Calculated properties

La2Cu2GeAl (P-6m2) was studied in HSE06, where its theoretical E_gap equals 0.00 eV.
Within HISS, ZnPbP2 (I-42d) (+3% (001) biaxial strain) is found to have a volume of 24.2 Å³ per atom.
Within SCAN+rVV10, LaSi2NbO8 (I-4) (remark: doubtful: it includes the strain energy of another functional's geometry) is found to have a formation energy per atom of -3.15 eV atom⁻¹.
Ca3AgGa2 (P4/mmm) was studied in HSEsol, where its theoretical E_gap equals 0.00 eV.
Ti2Ni (I4/mmm) was studied in PBEsol, where its formation energy per atom equals -0.31 eV atom⁻¹. When Ti2Ni (Fd-3m) is measured, the formation enthalpy is -0.289 eV/atom (298 K).
CdPb3TeSSe2 (Amm2) was studied in r²SCAN (remark: without LO-TO splitting), where its top zone-centre optical mode equals 159 cm^-1.
BaZn2Sb (P4mm) was studied in PBEsol, where its volume equals 27.8 Å³ per atom.
Rb2LiTcO4 (I-4) was studied in MACE-MPA-0 (machine-learned potential) (remark: without LO-TO splitting), where its top zone-centre optical mode equals 744 cm^-1.
Within PET-OMAD-S (machine-learned potential), Ti4GeC2P (P-6m2) is found to have an elastic stiffness coefficient c44 of 150.0 GPa, a ν_VRH of 0.231, a longitudinal acoustic velocity (polycrystalline average) of 7.709 km s⁻¹, a transverse wave speed cT in a polycrystalline solid of 4.560 km s⁻¹ and a θD from elastic constants of 646.1 K.
Within PBEsol, ordered Hf0.5Zr0.5TaN (Imma) is found to have an electronic density of states near the Fermi level (within about 0.4 eV) of 0.444 states/eV per atom, a Voigt–Reuss–Hill shear modulus of 107.5 GPa, a Hill-averaged Young's modulus of 279.8 GPa, a max. Γ phonon freq. (computed cell) of 590.7 cm^-1, a ΔE_mix vs. P4/nmm ZrTaN and P4/nmm HfTaN of 0.690 meV/atom and a ν_VRH of 0.301.
Within r²SCAN, Cs2Ag2ZrS4 (C222) is found to have an average electronic part of the relative permittivity of 4.345 and an orientationally averaged refractive index in the long-wavelength limit of 2.084.
Zr3RhNi2 (P4/mmm) was studied in HSE06 (remark: doubtful: this method may have relaxed the cell to another structure than the given one; without LO-TO splitting), where its top zone-centre optical mode equals 200 cm^-1.
Within PBEsol, Mg3VO4 (P2/c) is found to have a transverse wave speed cT in a polycrystalline solid of 5.108 km s⁻¹ and a θD from elastic constants of 800.2 K.
GaS (C2/m) was studied in HSEsol, where its theoretical E_gap equals 2.62 eV. In the lab, GaS (β) shows a band gap of 2.5 eV (indirect).
Within r²SCAN, K3H2F (Immm) is found to have a static relative permittivity of 6.6.
GaAl2P3 (Imm2) (uniaxial [100] strain of +2%, laterally clamped) was studied in PBEsol, where its wavenumber of the lowest-lying optical phonon at the Brillouin zone centre (negative if imaginary) equals 112.1 cm^-1, its average electronic part of the relative permittivity equals 9.118 and its orientationally averaged refractive index in the long-wavelength limit equals 3.020.